When 121Sb Mössbauer spectroscopy of GdLiRhSb (space group F-43m) is calculated with r²SCAN, the antimony isomer shift referenced to InSb is 2.43 mm/s, the electric quadrupole interaction parameter eQV_zz for antimony is -0.02 mm/s, the Vzz(Sb) is 0.042 ×10²¹ V/m² and the asymmetry parameter η of the Sb EFG tensor is 0.00.

When 121Sb Mössbauer spectroscopy of La5NSb2Se (space group P4/mmm) is calculated with r²SCAN+rVV10, the antimony isomer shift referenced to InSb is 1.51 mm/s, the electric quadrupole interaction parameter eQV_zz for antimony is 0.17 mm/s, the Vzz(Sb) is -0.39 ×10²¹ V/m² and the asymmetry parameter η of the Sb EFG tensor is 0.00.

When 121Sb Mössbauer spectroscopy of PtRhSb (space group F-43m) is calculated with r²SCAN, the antimony isomer shift referenced to InSb is 3.20 mm/s and the electric quadrupole interaction parameter eQV_zz for antimony is 0.00 mm/s.

We ran r²SCAN on 121Sb Mössbauer spectroscopy of CaCuSb (space group P6_3/mmc) and found that its antimony isomer shift referenced to InSb is 2.14 mm/s, its electric quadrupole interaction parameter eQV_zz for antimony is 2.18 mm/s, its Vzz(Sb) is -4.97 ×10²¹ V/m² and its asymmetry parameter η of the Sb EFG tensor is 0.00.

When 121Sb Mössbauer spectroscopy of NSb2Ti4 (space group Pbam) is calculated with r²SCAN, the antimony isomer shift referenced to InSb is 1.39 mm/s, the electric quadrupole interaction parameter eQV_zz for antimony is 5.05 mm/s, the Vzz(Sb) is -11.5 ×10²¹ V/m² and the asymmetry parameter η of the Sb EFG tensor is 0.83.

When 121Sb Mössbauer spectroscopy of AlPd2SbTi2 (space group I-42d) is calculated with r²SCAN, the antimony isomer shift referenced to InSb is 2.17 mm/s, the electric quadrupole interaction parameter eQV_zz for antimony is -0.51 mm/s, the Vzz(Sb) is 1.17 ×10²¹ V/m² and the asymmetry parameter η of the Sb EFG tensor is 0.00.

We ran r²SCAN on the 121Sb Mössbauer spectrum of PdInSb (space group F-43m) and found that its antimony isomer shift referenced to InSb is -0.96 mm/s and its electric quadrupole interaction parameter eQV_zz for antimony is 0.00 mm/s.

When 121Sb Mössbauer spectroscopy of NiPSb (space group P2_13) is calculated with r²SCAN, the antimony isomer shift referenced to InSb is -1.25 mm/s, the electric quadrupole interaction parameter eQV_zz for antimony is -4.31 mm/s, the Vzz(Sb) is 9.84 ×10²¹ V/m² and the asymmetry parameter η of the Sb EFG tensor is 0.00.

When the 121Sb Mössbauer spectrum of Ga2BiSb (space group I-42d) is calculated with r²SCAN+rVV10, the antimony isomer shift referenced to InSb is 0.52 mm/s, the electric quadrupole interaction parameter eQV_zz for antimony is -0.07 mm/s, the Vzz(Sb) is 0.159 ×10²¹ V/m² and the asymmetry parameter η of the Sb EFG tensor is 0.00.

We ran r²SCAN+rVV10 on the 121Sb Mössbauer spectrum of GaSbS (space group Cmc21) and found that its antimony isomer shift referenced to InSb is -2.65 mm/s, its electric quadrupole interaction parameter eQV_zz for antimony is 5.02 mm/s, its Vzz(Sb) is -11.4 ×10²¹ V/m² and its asymmetry parameter η of the Sb EFG tensor is 0.64.

We ran r²SCAN+rVV10 on 121Sb Mössbauer spectroscopy of Ba7SbSe5 (space group Cmcm) and found that its antimony isomer shift referenced to InSb is 1.00 mm/s, its electric quadrupole interaction parameter eQV_zz for antimony is 5.59 mm/s, its Vzz(Sb) is -12.8 ×10²¹ V/m² and its asymmetry parameter η of the Sb EFG tensor is 0.62.

When 121Sb Mössbauer spectroscopy of Co2F8SbSr (space group P-1) is calculated with r²SCAN, the antimony isomer shift referenced to InSb is -13.19 mm/s, the electric quadrupole interaction parameter eQV_zz for antimony is -1.96 mm/s, the Vzz(Sb) is 4.46 ×10²¹ V/m² and the asymmetry parameter η of the Sb EFG tensor is 0.95.

We ran r²SCAN+rVV10 on the 121Sb Mössbauer spectrum of Sr2ScSb2 (space group Ibam) and found that its antimony isomer shift referenced to InSb is 1.49 mm/s, its electric quadrupole interaction parameter eQV_zz for antimony is -3.53 mm/s, its Vzz(Sb) is 8.05 ×10²¹ V/m² and its asymmetry parameter η of the Sb EFG tensor is 0.22.

When the 121Sb Mössbauer spectrum of SrYSb (space group I4/mmm) is calculated with r²SCAN+rVV10, the antimony isomer shift referenced to InSb is 1.70 mm/s, the electric quadrupole interaction parameter eQV_zz for antimony is 0.46 mm/s, the Vzz(Sb) is -1.06 ×10²¹ V/m² and the asymmetry parameter η of the Sb EFG tensor is 0.00.

We ran r²SCAN+rVV10 on 121Sb Mössbauer spectroscopy of Al4As3Sb (space group P-43m) and found that its antimony isomer shift referenced to InSb is 1.76 mm/s and its electric quadrupole interaction parameter eQV_zz for antimony is 0.00 mm/s.

When the 121Sb Mössbauer spectrum of KTl2SbI6 (space group R3) is calculated with r²SCAN+rVV10, the antimony isomer shift referenced to InSb is -8.58 mm/s, the electric quadrupole interaction parameter eQV_zz for antimony is 0.15 mm/s, the Vzz(Sb) is -0.34 ×10²¹ V/m² and the asymmetry parameter η of the Sb EFG tensor is 0.00.

We ran r²SCAN on 121Sb Mössbauer spectroscopy of AlNi6Sb (space group P4/mmm) and found that its antimony isomer shift referenced to InSb is 2.73 mm/s, its electric quadrupole interaction parameter eQV_zz for antimony is -1.90 mm/s, its Vzz(Sb) is 4.34 ×10²¹ V/m² and its asymmetry parameter η of the Sb EFG tensor is 0.00.

When 121Sb Mössbauer spectroscopy of Au2PdSb2Sn2 (space group C2/m) is calculated with r²SCAN, the antimony isomer shift referenced to InSb is -1.27 mm/s, the electric quadrupole interaction parameter eQV_zz for antimony is -3.78 mm/s, the Vzz(Sb) is 8.63 ×10²¹ V/m² and the asymmetry parameter η of the Sb EFG tensor is 0.14.

We ran r²SCAN on 121Sb Mössbauer spectroscopy of In3Sb3Ti10 (space group P-62m) and found that its antimony isomer shift referenced to InSb is 2.15 mm/s, its electric quadrupole interaction parameter eQV_zz for antimony is 4.75 mm/s, its Vzz(Sb) is -10.8 ×10²¹ V/m² and its asymmetry parameter η of the Sb EFG tensor is 0.86.

We ran r²SCAN+rVV10 on 121Sb Mössbauer spectroscopy of SbSe3Si2Y6 (space group C2/m) and found that its antimony isomer shift referenced to InSb is 1.57 mm/s, its electric quadrupole interaction parameter eQV_zz for antimony is -0.76 mm/s, its Vzz(Sb) is 1.73 ×10²¹ V/m² and its asymmetry parameter η of the Sb EFG tensor is 0.01.

We ran r²SCAN on 121Sb Mössbauer spectroscopy of AgOSbSe (space group P4/nmm) and found that its antimony isomer shift referenced to InSb is -8.55 mm/s, its electric quadrupole interaction parameter eQV_zz for antimony is 2.65 mm/s, its Vzz(Sb) is -6.04 ×10²¹ V/m² and its asymmetry parameter η of the Sb EFG tensor is 0.00.

When 121Sb Mössbauer spectroscopy of AgI6Na2Sb (space group R3) is calculated with r²SCAN+rVV10, the antimony isomer shift referenced to InSb is -8.33 mm/s, the electric quadrupole interaction parameter eQV_zz for antimony is -0.18 mm/s, the Vzz(Sb) is 0.42 ×10²¹ V/m² and the asymmetry parameter η of the Sb EFG tensor is 0.00.

We ran r²SCAN+rVV10 on the 121Sb Mössbauer spectrum of Sc4Bi2SbTe (space group P2/m) and found that its antimony isomer shift referenced to InSb is 1.50 mm/s, its electric quadrupole interaction parameter eQV_zz for antimony is -0.26 mm/s, its Vzz(Sb) is 0.60 ×10²¹ V/m² and its asymmetry parameter η of the Sb EFG tensor is 0.77.

When 121Sb Mössbauer spectroscopy of FO2Sb (space group Pnna) is calculated with r²SCAN, the antimony isomer shift referenced to InSb is 6.90 mm/s, the electric quadrupole interaction parameter eQV_zz for antimony is 10.74 mm/s, the Vzz(Sb) is -24.5 ×10²¹ V/m² and the asymmetry parameter η of the Sb EFG tensor is 0.49.

We ran r²SCAN on 121Sb Mössbauer spectroscopy of BaO6RhSb (space group P312) and found that its antimony isomer shift referenced to InSb is 6.96 mm/s, its electric quadrupole interaction parameter eQV_zz for antimony is -1.85 mm/s, its Vzz(Sb) is 4.22 ×10²¹ V/m² and its asymmetry parameter η of the Sb EFG tensor is 0.00.

When the 121Sb Mössbauer spectrum of PdSbTe (space group P21/c) is calculated with r²SCAN+rVV10, the antimony isomer shift referenced to InSb is -2.25 mm/s, the electric quadrupole interaction parameter eQV_zz for antimony is -9.46 mm/s, the Vzz(Sb) is 21.6 ×10²¹ V/m² and the asymmetry parameter η of the Sb EFG tensor is 0.26.

When 121Sb Mössbauer spectroscopy of Br2ISbYb3 (space group P4/mmm) is calculated with r²SCAN+rVV10, the antimony isomer shift referenced to InSb is 1.88 mm/s, the electric quadrupole interaction parameter eQV_zz for antimony is 1.17 mm/s, the Vzz(Sb) is -2.68 ×10²¹ V/m² and the asymmetry parameter η of the Sb EFG tensor is 0.00.

We ran r²SCAN on the 121Sb Mössbauer spectrum of Sc3Sb (space group Pmmn) and found that its antimony isomer shift referenced to InSb is 2.12 mm/s, its electric quadrupole interaction parameter eQV_zz for antimony is -2.60 mm/s, its Vzz(Sb) is 5.92 ×10²¹ V/m² and its asymmetry parameter η of the Sb EFG tensor is 0.42.

We ran r²SCAN on 121Sb Mössbauer spectroscopy of GeNi2SbTi2 (space group I-42d) and found that its antimony isomer shift referenced to InSb is 2.86 mm/s, its electric quadrupole interaction parameter eQV_zz for antimony is -0.94 mm/s, its Vzz(Sb) is 2.14 ×10²¹ V/m² and its asymmetry parameter η of the Sb EFG tensor is 0.00.

When the 121Sb Mössbauer spectrum of Cs2CaInSb2 (space group Ibam) is calculated with r²SCAN+rVV10, the antimony isomer shift referenced to InSb is 0.48 mm/s, the electric quadrupole interaction parameter eQV_zz for antimony is -9.43 mm/s, the Vzz(Sb) is 21.5 ×10²¹ V/m² and the asymmetry parameter η of the Sb EFG tensor is 0.95.

When the 121Sb Mössbauer spectrum of LaSb (space group P4/mmm) is calculated with r²SCAN+rVV10, the antimony isomer shift referenced to InSb is 0.32 mm/s, the electric quadrupole interaction parameter eQV_zz for antimony is -11.81 mm/s, the Vzz(Sb) is 26.9 ×10²¹ V/m² and the asymmetry parameter η of the Sb EFG tensor is 0.00.

We ran r²SCAN+rVV10 on 121Sb Mössbauer spectroscopy of Pt2S6Sb (space group C2/m) and found that its antimony isomer shift referenced to InSb is -3.97 mm/s, its electric quadrupole interaction parameter eQV_zz for antimony is -3.53 mm/s, its Vzz(Sb) is 8.04 ×10²¹ V/m² and its asymmetry parameter η of the Sb EFG tensor is 0.19.